Simulation summary

| Formula | Space group | Method | Remark | ΔH_f [eV atom⁻¹] |
|---|---|---|---|---|
| Zn7S2Se2Te3 | R3m | GGA-PBEsol | - | -0.55 |
| In4AlP3As2 | R3m | GGA-PBEsol | - | -0.24 |
| ZrTaV2Ge2 | P4mm | RPA@r2SCAN | - | -0.59 |
| ZnHg7SSe7 | P3m1 | r2SCAN+SOC | - | -0.33 |
| Ga2BNP2 | Cm | GGA-PBEsol | - | -0.34 |
| NiAg2In4 | R-3m | SevenNet-0 (machine-learned potential) | - | -0.02 |
| Cd4Se3Te | R3m | PET-OMat-S (machine-learned potential) | - | -0.57 |
| RbKTl2BrCl3 | Pm | DFT-LDA | doubtful: it includes the strain energy of another functional's geometry | -1.52 |
| InGa3Al4Sb8 | R3m | HSE | - | -0.26 |
| Hf4NbVC6 | C2/m | SOGGA11 | - | -1.09 |
| CdZn3STe3 | Amm2 | r²SCAN | - | -0.63 |
| YCu2As2 | P-3m1 | r²SCAN | - | -0.73 |
| SnPbGe4S2Te4 | Cm | MACE-MPA-0 (machine-learned potential) | - | -0.22 |
| CaPt3Ga4 | P4/mmm | GGA-PBEsol | - | -0.72 |
| InGa2AlP4 | P-42m | GGA-PBEsol | - | -0.38 |
| SrZrPd2 | P4/mmm | rMS-RPBEl | - | -0.59 |